{"formula": "V_O at the 180° (010) domain wall in orthorhombic Pca2_1 HfO2", "case": "with the tetragonal pattern kept and the polar layers in register, charge +1, defect at (0.25, 0.25, 0.25) of the non-polar parent's cell, 4-fold O site, one defect per 53 Å² of wall, wall moving with oxygen staying in its cation tetrahedron", "xc": "r²SCAN on r²SCAN+rVV10 geometries", "remark": "not checked against measurements", "domain-wall propagation barrier in the absence of the defect, at equal wall area [eV]": 0.282}
{"formula": "amorphous GaZnO_x (Ga/Zn = 2/1)", "case": "Ga atom (bonded to 4 O; 2.74 Å from the defect) at interstitial H (charge -1; as a hydroxyl; nearest metals Zn at 2.3 Å, Ga at 2.4 Å, Ga at 2.5 Å, Ga at 2.7 Å and Ga at 2.8 Å)", "xc": "r2SCAN", "remark": "such values missed their lab check; a learned potential made the glass; metals trap two of the electrons; includes a lasting rearrangement of the glass", "⁷¹Ga quadrupolar coupling constant C_Q [MHz]": 30.0, "EFG tensor asymmetry": 0.77}